DFT results

AlInTeS5 in P1, triclinic by GGA-PBEsol (remark: doubtful) => reciprocal of the direction-averaged inverse hole effective mass 1.641 m_0
BaSrBiF in P4/nmm, tetragonal by LDA => CBM effective mass 0.58 m_0
Cu2InGaS4 in I-4, tetragonal by SCAN (remark: doubtful: it includes the strain energy of another functional's geometry) => heat of formation -0.67 eV per atom
NbVO5 in Ama2, orthorhombic by SevenNet-0 (machine-learned potential) => mean atomic volume 21.3 Å³ per atom